Relaxed structures from a DFT study of these cases:
- Cu on Ga's site with added H near the interface of amorphous HfO2 on amorphous InGaZnO4
- Cu on Ga's site near the interface of amorphous HfO2 on amorphous InGaZnO4

They can include metastable forms and reference structures, such as a clean host or a free molecule. Learned potentials proposed many of the starting structures, and made any amorphous part.

A periodic cell (CuGa19Hf40In20O160Zn20), relaxed in HSE06:
260
Lattice="11 0 0 0 11 0 0 0 26.3517" pbc="T T T"
O 7.907 1.098 0.068
O 6.054 8.433 0.11
In 1.708 9.341 0.249
O 4.364 5.743 0.416
O 5.192 0.103 0.495
Ga 0.848 4.329 0.716
O 3.427 8.302 0.654
In 9.592 2.105 0.931
O 10.389 5.614 0.875
Zn 5.216 2.041 1.005
O 0.185 7.978 1.13
O 7.673 9.808 1.515
Zn 6.957 7.47 1.565
O 7.182 5.414 1.659
In 4.843 9.572 1.819
In 1.885 1.038 1.928
In 9.696 9.506 1.881
O 0.732 10.299 1.875
O 0.733 2.824 1.986
O 1.837 5.361 1.981
Zn 7.254 0.598 2.091
O 3.635 2.161 2.226
Ga 8.996 5.507 2.208
In 3.619 6.622 2.16
O 8.752 7.438 2.324
O 6.57 2.414 2.406
Ga 0.643 6.764 2.466
O 9.229 3.675 2.634
O 9.219 0.914 2.723
O 5.338 7.743 2.765
O 3.205 10.448 2.83
Zn 2.964 3.805 2.909
Zn 6.182 4.228 2.883
O 1.983 7.825 3.111
O 4.512 4.929 3.479
O 5.857 10.824 3.451
O 10.459 5.923 3.63
Ga 1.644 9.615 3.585
Zn 4.249 0.936 3.719
Zn 8.143 2.458 3.839
In 0.093 3.842 3.798
O 10.254 9.278 3.939
O 1.203 0.58 4.125
O 7.641 5.938 4.527
In 9.075 7.576 4.525
In 10.164 0.348 4.621
O 1.991 4.011 4.587
In 5.768 7.115 4.711
Ga 6.798 10.33 4.928
O 3.672 6.848 4.999
O 7.229 8.591 5.012
O 6.797 3.218 5.084
O 10.212 2.623 5.203
O 8.153 0.592 5.309
O 3.749 1.663 5.426
O 2.047 9.416 5.448
In 3.607 4.847 5.577
Ga 7.248 4.782 5.908
In 2.006 0.592 6.106
Zn 5.429 2.129 6.103
Ga 2.994 8.024 6.186
O 5.626 5.586 6.317
O 5.968 0.02 6.456
O 9.897 7.471 6.458
O 10.917 10.711 6.521
O 4.711 8.471 6.829
Zn 0.359 8.765 6.764
Ga 10.64 3.015 6.955
Ga 7.723 0.952 7.132
O 0.062 4.732 7.436
O 8.32 4.877 7.41
O 1.781 7.401 7.396
O 1.003 1.889 7.616
O 3.278 4.488 7.592
Ga 9.757 6.067 7.588
Ga 4.82 10.125 7.591
O 6.466 2.236 7.743
Zn 5.555 6.943 7.741
O 3.087 10.709 7.737
O 9.193 2.135 7.774
Zn 1.724 5.587 8.121
O 8.37 10.604 8.211
In 10.362 0.343 8.456
O 7.188 7.287 8.687
O 0.574 9.514 8.845
In 7.832 3.45 8.946
Zn 2.04 2.198 9.182
O 5.593 10.454 9.243
Ga 4.191 4.519 9.283
O 4.543 6.383 9.295
O 10.258 6.638 9.329
Ga 2.339 9.951 9.288
In 7.537 9.162 9.383
Zn 5.527 1.47 9.485
O 3.947 2.668 9.582
O 3.638 8.823 9.916
O 6.132 4.448 10.039
O 2.401 5.385 10.126
Ga 10.905 8.291 10.072
O 2.219 0.432 10.322
O 7.207 1.958 10.303
O 10.126 0.9 10.407
O 9.086 3.924 10.582
In 6.362 6.563 10.558
Ga 3.17 7.12 10.56
O 9.31 8.993 10.617
Ga 9.649 5.659 10.787
Cu 4.739 10.054 10.929
O 1.404 2.726 10.967
O 1.403 7.9 11.072
O 6.594 8.634 11.175
In 8.36 0.684 11.383
O 5.159 0.729 11.483
Zn 0.679 0.63 11.575
In 3.414 1.853 11.616
O 8.2 6.345 11.646
Zn 6.771 3.361 11.726
Ga 1.712 4.391 11.656
O 0.018 5.205 11.918
O 4.539 6.754 11.911
O 3.51 3.934 12.156
In 9.852 3.261 12.502
In 8.526 8.419 12.517
O 4.153 9.55 12.549
O 0.322 9.98 12.578
O 7.938 2.191 12.897
Ga 4.464 5.239 12.922
Ga 1.041 8.341 12.953
O 8.15 10.521 13.025
O 10.768 1.583 13.2
O 6.182 4.538 13.181
Zn 5.501 8.315 13.171
O 2.643 1.041 13.338
O 10.385 7.494 13.35
O 2.015 6.718 13.45
O 1.179 3.928 13.604
Zn 7.746 5.838 13.748
O 7.157 7.658 13.827
Zn 10.233 10.722 13.923
O 9.39 4.632 14.009
Hf 0.232 5.75 14.132
Zn 3.277 10.323 14.107
Hf 1.42 2.127 14.477
Hf 7.43 0.993 14.628
O 4.258 5.522 14.747
O 1.862 8.886 14.713
O 5.659 2.275 15.078
O 4.687 8.313 15.102
Hf 3.01 7.17 15.243
Hf 5.684 4.25 15.406
O 8.96 10.905 15.402
O 0.666 0.336 15.517
O 8.437 2.381 15.716
O 7.347 5.234 15.707
O 6.093 10.859 15.702
O 1.647 5.702 15.816
O 2.872 2.619 15.854
O 0.092 2.809 15.94
O 10.204 6.036 15.917
O 3.367 10.742 16.024
Hf 9.205 4.286 16.202
Hf 4.529 1.269 16.519
Hf 10.005 1.168 16.572
Hf 5.819 9.02 16.648
Hf 1.329 9.761 16.695
O 7.524 8.109 16.895
O 2.426 7.896 17.108
O 10.824 8.286 17.121
O 5.399 4.273 17.337
Hf 0.611 6.434 17.432
Hf 1.773 3.364 17.484
O 10.898 4.359 17.648
O 5.08 7.391 17.768
O 10.497 10.623 17.821
O 5.856 1.471 18.037
O 8.323 4.63 17.964
Hf 6.755 6.109 18.116
Hf 9.048 8.783 18.111
O 9.351 2.002 18.296
O 3.482 2.289 18.26
O 2.282 10.291 18.329
O 5.141 9.896 18.449
O 2.117 5.164 18.541
O 7.999 10.44 18.568
O 1.045 2.006 18.675
Hf 3.568 8.519 18.969
Hf 5.231 3.217 19.149
O 8.126 7.202 19.16
Hf 9.846 3.795 19.302
O 10.6 6.139 19.312
Hf 9.678 0.437 19.638
Hf 6.323 0.243 19.717
Hf 2.569 0.858 19.677
O 5.845 5.312 19.67
O 1.679 7.786 19.655
O 9.986 8.935 19.963
O 6.853 2.522 20.167
O 4.571 1.278 20.362
Hf 1.39 5.784 20.358
O 8.65 4.795 20.533
O 0.53 0.17 20.603
O 4.282 7.598 20.604
O 3.019 9.928 20.586
O 9.723 2.213 20.744
O 0.44 4.051 20.727
O 4.19 3.837 20.788
O 8.112 0.184 20.921
Hf 9.262 6.716 20.879
Hf 0.809 9.124 21.004
O 2.285 2.002 21.388
O 5.993 9.923 21.413
Hf 4.681 5.737 21.568
Hf 7.539 3.568 21.73
O 0.172 7.042 21.729
Hf 0.394 2.252 21.869
O 7.914 7.84 21.852
O 2.559 5.953 21.967
Hf 4.194 9.239 22.227
Hf 4.139 2.342 22.316
O 6.512 5.229 22.27
Hf 7.906 9.788 22.381
O 2.084 8.703 22.578
O 10.06 9.563 22.571
O 4.056 0.236 22.839
O 8.95 5.647 22.849
O 6.178 2.447 22.888
O 5.081 7.404 23.059
O 8.748 2.887 23.21
O 4.146 4.291 23.204
Hf 1.541 6.979 23.427
O 0.6 0.827 23.453
O 0.418 3.4 23.527
Hf 7.253 6.742 23.547
O 8.511 0.13 24.018
O 7.239 8.789 24.103
O 3.253 2.117 24.296
Hf 9.693 4.429 24.313
Hf 10.402 10.418 24.364
O 3.974 9.283 24.487
O 6.122 0.342 24.601
Hf 7.354 1.997 24.551
O 0.104 6.034 24.574
O 2.957 6.362 24.684
Hf 4.129 0.249 24.868
O 5.889 5.883 24.873
O 0.627 8.647 24.889
Hf 1.197 2.066 25
Hf 3.972 4.373 25.163
O 8.5 6.4 25.239
Hf 4.581 7.448 25.296
O 8.191 3.661 25.503
O 5.523 3.118 25.768
Hf 10.166 7.282 25.841
Hf 7.288 10.043 25.785
O 10.814 0.791 25.928
O 10.704 3.328 25.931
O 9.308 9.253 25.881
O 2.231 3.703 25.997
O 2.389 0.385 26.132
Zn 6.802 4.808 26.218

A periodic cell (CuGa19Hf40In20O160Zn20, net moment 2 μB), relaxed in HSE06:
260
Lattice="11 0 0 0 11 0 0 0 26.3517" pbc="T T T"
O 7.912 1.085 0.062
O 6.063 8.423 0.112
In 1.721 9.33 0.246
O 4.369 5.735 0.424
O 5.199 0.098 0.485
Ga 0.861 4.33 0.716
O 3.437 8.292 0.66
In 9.592 2.113 0.922
O 10.396 5.609 0.875
Zn 5.231 2.035 1.009
O 0.196 7.974 1.128
O 7.68 9.799 1.513
Zn 6.97 7.471 1.577
O 7.19 5.41 1.675
In 4.853 9.567 1.813
In 1.894 1.036 1.921
In 9.707 9.518 1.877
O 0.747 10.295 1.867
O 0.751 2.828 1.984
O 1.846 5.362 1.979
Zn 7.273 0.599 2.073
O 3.646 2.155 2.216
Ga 9.006 5.505 2.211
In 3.635 6.612 2.18
O 8.77 7.439 2.318
O 6.597 2.413 2.396
Ga 0.654 6.764 2.465
O 9.241 3.669 2.634
O 9.248 0.893 2.695
O 5.352 7.744 2.772
O 3.216 10.444 2.821
Zn 2.965 3.791 2.904
Zn 6.2 4.218 2.914
O 1.991 7.823 3.112
O 5.866 10.831 3.417
O 4.513 4.91 3.473
O 10.467 5.923 3.629
Ga 1.655 9.615 3.576
Zn 4.253 0.93 3.712
Zn 8.161 2.448 3.846
In 0.105 3.843 3.792
O 10.279 9.281 3.934
O 1.222 0.591 4.11
O 7.653 5.964 4.537
In 9.098 7.583 4.522
In 10.191 0.353 4.609
O 1.997 4.013 4.583
In 5.785 7.152 4.73
Ga 6.831 10.354 4.88
O 3.684 6.846 4.973
O 7.263 8.619 4.995
O 6.793 3.25 5.056
O 10.216 2.632 5.197
O 8.175 0.632 5.269
O 3.755 1.678 5.411
O 2.076 9.429 5.432
In 3.623 4.846 5.559
Ga 7.256 4.798 5.907
In 2.027 0.597 6.097
Zn 5.443 2.138 6.083
Ga 3.008 8.027 6.157
O 5.634 5.6 6.313
O 5.98 0.053 6.379
O 9.907 7.482 6.463
O 10.957 10.716 6.505
O 4.742 8.471 6.774
Zn 0.375 8.771 6.77
Ga 10.643 3.032 6.947
Ga 7.738 0.955 7.11
O 0.065 4.746 7.443
O 8.326 4.881 7.41
O 1.802 7.415 7.378
Ga 4.859 10.136 7.527
O 1.005 1.9 7.601
O 3.282 4.498 7.573
Ga 9.758 6.078 7.593
O 6.479 2.234 7.724
Zn 5.552 6.951 7.737
O 3.12 10.707 7.728
O 9.202 2.146 7.769
Zn 1.736 5.602 8.104
O 8.437 10.58 8.118
In 10.391 0.361 8.436
O 7.188 7.273 8.699
In 7.823 3.443 8.941
O 0.587 9.523 8.853
O 5.72 10.43 9.111
Zn 2.032 2.223 9.167
Ga 4.199 4.514 9.259
O 4.531 6.387 9.277
O 10.244 6.667 9.334
In 7.54 9.176 9.3
Ga 2.37 9.964 9.286
Zn 5.518 1.423 9.476
O 3.935 2.671 9.557
O 3.65 8.837 9.941
O 6.118 4.442 10.025
O 2.389 5.404 10.112
Ga 10.886 8.323 10.082
O 2.181 0.448 10.303
O 7.215 1.936 10.289
O 10.119 0.892 10.395
O 9.045 3.953 10.597
In 6.328 6.562 10.552
Ga 3.166 7.129 10.554
O 9.255 9.006 10.62
Ga 9.625 5.684 10.785
O 1.369 2.748 10.944
Cu 4.907 9.932 10.995
O 1.389 7.912 11.078
O 6.427 8.721 11.084
O 5.079 0.741 11.383
In 8.365 0.665 11.381
Zn 0.663 0.611 11.568
In 3.377 1.856 11.593
Ga 1.694 4.409 11.628
O 8.175 6.422 11.617
Zn 6.744 3.318 11.712
O -0.001 5.219 11.911
O 4.542 6.73 11.896
O 3.477 3.928 12.151
In 9.85 3.254 12.484
In 8.6 8.438 12.571
O 0.271 9.952 12.565
O 4.199 9.474 12.689
O 7.934 2.17 12.895
Ga 4.454 5.219 12.908
Ga 1.054 8.336 12.959
O 8.096 10.501 13.015
O 10.767 1.575 13.189
O 6.174 4.518 13.162
O 2.619 1.029 13.323
Zn 5.498 8.28 13.336
O 10.392 7.491 13.366
O 2.009 6.705 13.45
O 1.158 3.92 13.594
Zn 7.735 5.807 13.718
O 7.189 7.644 13.805
O 9.383 4.624 13.993
Zn 10.275 10.734 13.956
Hf 0.231 5.734 14.13
Zn 3.288 10.337 14.123
Hf 1.419 2.129 14.473
Hf 7.422 0.978 14.627
O 4.253 5.511 14.733
O 1.859 8.874 14.722
O 5.654 2.264 15.084
O 4.713 8.239 15.23
Hf 2.998 7.155 15.255
Hf 5.674 4.242 15.408
O 8.961 10.896 15.39
O 0.662 0.325 15.511
O 8.432 2.367 15.716
O 7.345 5.212 15.678
O 6.09 10.843 15.717
O 1.648 5.682 15.82
O 2.87 2.615 15.851
O 0.087 2.798 15.937
O 10.204 6.02 15.913
O 3.354 10.741 16.038
Hf 9.191 4.278 16.195
Hf 4.527 1.262 16.529
Hf 9.998 1.162 16.574
Hf 5.833 9.025 16.72
Hf 1.327 9.749 16.705
O 7.524 8.073 16.918
O 2.417 7.878 17.121
O 10.818 8.271 17.126
O 5.399 4.282 17.342
Hf 0.605 6.419 17.436
Hf 1.77 3.356 17.485
O 10.892 4.347 17.651
O 10.494 10.613 17.813
O 5.094 7.402 17.858
O 5.857 1.471 18.042
O 8.317 4.625 17.959
Hf 6.753 6.109 18.147
Hf 9.051 8.767 18.127
O 9.342 1.984 18.299
O 3.48 2.285 18.26
O 2.273 10.278 18.341
O 2.111 5.155 18.546
O 5.123 9.913 18.485
O 7.984 10.418 18.562
O 1.042 1.994 18.67
Hf 3.56 8.511 18.997
Hf 5.228 3.213 19.155
O 8.131 7.195 19.188
Hf 9.84 3.775 19.301
O 10.598 6.141 19.316
Hf 9.684 0.415 19.643
Hf 6.323 0.247 19.734
Hf 2.568 0.849 19.683
O 5.846 5.3 19.693
O 1.679 7.779 19.675
O 9.992 8.969 19.963
O 6.848 2.512 20.173
O 4.568 1.274 20.367
Hf 1.386 5.777 20.364
O 8.646 4.777 20.532
O 0.538 0.17 20.609
O 4.276 7.597 20.638
O 3.013 9.925 20.602
O 9.724 2.196 20.745
O 0.43 4.044 20.724
O 4.186 3.831 20.793
O 8.115 0.173 20.92
Hf 9.263 6.687 20.9
Hf 0.809 9.124 21.023
O 2.284 2.002 21.388
O 5.997 9.92 21.428
Hf 4.678 5.727 21.586
Hf 7.534 3.559 21.739
O 0.17 7.035 21.736
Hf 0.394 2.243 21.871
O 7.926 7.83 21.862
O 2.554 5.938 21.974
Hf 4.197 9.23 22.242
Hf 4.137 2.335 22.321
O 6.514 5.221 22.281
Hf 7.911 9.78 22.385
O 2.089 8.693 22.59
O 10.075 9.558 22.571
O 4.054 0.23 22.843
O 6.175 2.439 22.89
O 8.952 5.633 22.85
O 5.091 7.395 23.076
O 8.74 2.885 23.222
O 4.151 4.287 23.209
Hf 1.543 6.968 23.436
O 0.608 0.822 23.453
O 0.416 3.394 23.526
Hf 7.255 6.734 23.557
O 8.519 0.121 24.016
O 7.249 8.779 24.107
O 3.259 2.113 24.298
Hf 9.695 4.422 24.324
Hf 10.408 10.414 24.368
O 3.979 9.275 24.495
O 6.13 0.329 24.593
Hf 7.347 1.993 24.56
O 0.105 6.026 24.579
O 2.962 6.353 24.689
Hf 4.135 0.244 24.871
O 5.896 5.868 24.885
O 0.631 8.637 24.892
Hf 1.204 2.063 25
Hf 3.985 4.366 25.171
O 8.506 6.384 25.241
Hf 4.587 7.437 25.308
O 8.205 3.645 25.528
O 5.539 3.102 25.762
Hf 10.17 7.278 25.848
Hf 7.293 10.034 25.785
O 10.817 0.792 25.925
O 10.718 3.328 25.932
O 9.314 9.248 25.881
O 2.242 3.699 25.997
O 2.393 0.378 26.126
Zn 6.815 4.802 26.234

A periodic cell (CuGa19Hf40In20O160Zn20, charge -1, net moment 1 μB), relaxed in HSE06:
260
Lattice="11 0 0 0 11 0 0 0 26.3517" pbc="T T T"
O 7.901 1.093 0.064
O 6.062 8.419 0.109
In 1.722 9.33 0.247
O 4.368 5.735 0.422
O 5.201 0.091 0.483
Ga 0.853 4.337 0.712
O 3.439 8.293 0.662
In 9.577 2.119 0.928
O 10.383 5.607 0.871
Zn 5.247 2.032 1.01
O 0.198 7.974 1.129
O 7.669 9.807 1.516
Zn 6.975 7.468 1.57
O 7.185 5.403 1.694
In 4.862 9.57 1.822
In 1.891 1.042 1.924
In 9.705 9.532 1.878
O 0.751 10.296 1.864
O 0.755 2.838 1.982
O 1.847 5.376 1.962
Zn 7.279 0.595 2.111
O 3.65 2.16 2.202
Ga 9.004 5.507 2.221
In 3.643 6.617 2.183
O 8.773 7.445 2.31
O 6.602 2.403 2.402
Ga 0.661 6.772 2.467
O 9.24 3.664 2.636
O 9.26 0.878 2.693
O 5.366 7.748 2.764
O 3.222 10.456 2.81
Zn 2.967 3.795 2.888
Zn 6.221 4.203 2.972
O 1.996 7.831 3.114
O 5.865 10.827 3.449
O 4.51 4.919 3.462
O 10.471 5.926 3.62
Ga 1.665 9.626 3.577
Zn 4.263 0.943 3.708
In 0.109 3.846 3.794
Zn 8.182 2.448 3.887
O 10.29 9.286 3.927
O 1.222 0.608 4.104
O 7.68 5.971 4.536
In 9.112 7.594 4.524
In 10.192 0.352 4.621
O 2.002 4.04 4.561
In 5.819 7.169 4.725
Ga 6.818 10.371 4.933
O 6.779 3.291 5.029
O 3.723 6.896 4.961
O 7.28 8.638 4.995
O 10.202 2.64 5.189
O 8.168 0.656 5.281
O 3.77 1.699 5.396
O 2.117 9.466 5.419
In 3.632 4.89 5.529
Ga 7.274 4.813 5.924
In 2.046 0.611 6.094
Zn 5.436 2.158 6.115
Ga 3.044 8.068 6.161
O 5.658 5.636 6.301
O 5.99 0.059 6.446
O 9.919 7.489 6.454
O 10.967 10.711 6.497
O 4.758 8.518 6.81
Zn 0.391 8.772 6.785
Ga 10.64 3.04 6.949
Ga 7.743 0.975 7.148
O 1.809 7.415 7.323
O 0.089 4.758 7.399
O 8.357 4.872 7.41
O 3.315 4.529 7.525
O 1.015 1.909 7.576
Ga 9.776 6.082 7.582
Ga 4.866 10.16 7.626
O 6.499 2.284 7.717
Zn 5.578 6.985 7.734
O 3.13 10.755 7.735
O 9.221 2.138 7.769
Zn 1.756 5.614 8.089
O 8.441 10.569 8.115
In 10.399 0.359 8.431
O 7.22 7.289 8.674
O 0.613 9.533 8.836
In 7.848 3.459 9.005
Zn 2.04 2.224 9.149
Ga 4.277 4.512 9.186
O 5.712 10.506 9.22
O 4.568 6.386 9.262
O 10.283 6.684 9.309
In 7.567 9.179 9.337
Ga 2.387 9.987 9.295
Zn 5.55 1.503 9.513
O 3.929 2.695 9.489
O 3.646 8.842 9.869
O 6.123 4.411 9.963
O 2.37 5.464 10.05
Ga 10.928 8.334 10.079
O 7.354 1.846 10.232
O 2.24 0.472 10.321
O 10.21 0.862 10.398
O 9.26 3.917 10.487
In 6.363 6.542 10.536
Ga 3.192 7.163 10.506
O 9.319 9.021 10.622
Ga 9.691 5.671 10.748
O 1.372 2.785 10.915
Cu 4.982 10.06 11.041
O 1.406 7.926 11.093
O 6.619 8.658 11.136
In 8.464 0.594 11.383
Ga 1.685 4.468 11.55
Zn 0.727 0.59 11.609
O 5.23 1.215 11.575
In 3.342 1.934 11.601
O 8.207 6.311 11.59
Zn 6.407 2.856 11.862
O 0.039 5.273 11.919
O 4.555 6.757 11.877
O 3.419 4.009 12.133
In 9.81 3.233 12.439
In 8.506 8.364 12.506
O 0.325 9.965 12.61
O 4.318 9.609 12.717
O 7.94 2.093 12.909
Ga 4.461 5.244 12.887
Ga 1.03 8.32 12.964
O 8.168 10.455 13.039
O 6.117 4.4 13.139
O 10.722 1.56 13.188
O 2.553 1.031 13.295
Zn 5.494 8.282 13.296
O 10.365 7.487 13.36
O 2.001 6.708 13.467
O 1.117 3.902 13.612
Zn 7.704 5.698 13.63
O 7.14 7.527 13.78
Zn 10.206 10.687 13.937
O 9.377 4.588 13.969
Hf 0.222 5.722 14.111
Zn 3.278 10.347 14.098
Hf 1.367 2.121 14.462
Hf 7.415 0.941 14.637
O 4.253 5.514 14.72
O 1.855 8.861 14.746
O 5.636 2.236 15.092
O 4.706 8.224 15.241
Hf 2.993 7.145 15.259
Hf 5.652 4.219 15.387
O 8.931 10.855 15.43
O 0.628 0.307 15.527
O 7.335 5.154 15.64
O 8.417 2.335 15.722
O 6.07 10.824 15.739
O 2.841 2.592 15.849
O 1.645 5.666 15.828
O 10.193 5.996 15.902
O 0.057 2.779 15.956
O 3.326 10.734 16.029
Hf 9.177 4.256 16.171
Hf 4.505 1.244 16.526
Hf 9.977 1.135 16.581
Hf 5.818 9.006 16.715
Hf 1.326 9.738 16.688
O 7.514 8.059 16.918
O 2.41 7.863 17.137
O 10.805 8.261 17.123
O 5.391 4.279 17.339
Hf 0.588 6.404 17.421
Hf 1.75 3.342 17.475
O 10.88 4.34 17.653
O 10.466 10.597 17.845
O 8.307 4.622 17.945
O 5.083 7.392 17.874
O 5.838 1.463 18.047
Hf 6.737 6.097 18.144
Hf 9.04 8.761 18.125
O 9.327 1.98 18.308
O 3.464 2.278 18.26
O 2.265 10.271 18.34
O 2.099 5.142 18.548
O 5.105 9.905 18.49
O 7.966 10.407 18.58
O 1.029 1.985 18.678
Hf 3.544 8.505 18.994
Hf 5.212 3.209 19.145
O 8.114 7.186 19.186
Hf 9.821 3.782 19.294
O 10.588 6.13 19.316
Hf 9.659 0.423 19.648
Hf 6.302 0.238 19.73
Hf 2.549 0.842 19.679
O 5.833 5.294 19.696
O 1.668 7.774 19.688
O 9.973 8.914 19.979
O 6.833 2.513 20.171
O 4.551 1.268 20.37
Hf 1.375 5.769 20.357
O 8.632 4.785 20.531
O 0.509 0.162 20.613
O 4.262 7.595 20.644
O 2.992 9.921 20.608
O 0.416 4.039 20.726
O 9.698 2.205 20.754
O 4.171 3.827 20.79
O 8.095 0.175 20.93
Hf 9.254 6.703 20.89
Hf 0.794 9.115 21.025
O 2.268 1.994 21.391
O 5.981 9.915 21.433
Hf 4.669 5.722 21.581
Hf 7.528 3.557 21.733
O 0.16 7.028 21.743
Hf 0.377 2.246 21.869
O 7.909 7.831 21.864
O 2.543 5.93 21.972
Hf 4.183 9.224 22.24
Hf 4.125 2.331 22.315
O 6.505 5.218 22.281
Hf 7.896 9.78 22.392
O 2.075 8.687 22.597
O 10.058 9.555 22.579
O 4.04 0.227 22.844
O 6.163 2.439 22.887
O 8.944 5.636 22.854
O 5.081 7.392 23.08
O 8.726 2.888 23.229
O 4.142 4.285 23.208
Hf 1.534 6.959 23.433
O 0.592 0.823 23.456
O 0.402 3.395 23.527
Hf 7.247 6.732 23.557
O 8.507 0.121 24.023
O 7.239 8.78 24.113
O 3.25 2.113 24.296
Hf 9.682 4.428 24.329
Hf 10.396 10.415 24.373
O 3.97 9.274 24.497
O 6.119 0.334 24.59
Hf 7.332 2.003 24.564
O 0.097 6.027 24.586
O 2.957 6.351 24.689
Hf 4.125 0.244 24.869
O 5.89 5.863 24.886
O 0.621 8.641 24.897
Hf 1.192 2.063 25
Hf 3.978 4.366 25.167
O 8.497 6.39 25.243
Hf 4.582 7.436 25.309
O 8.192 3.655 25.533
O 5.534 3.099 25.758
Hf 7.281 10.043 25.79
O 10.807 0.793 25.929
O 10.707 3.327 25.933
Hf 10.162 7.281 25.855
O 9.306 9.253 25.892
O 2.231 3.703 25.989
O 2.386 0.381 26.122
Zn 6.799 4.806 26.253
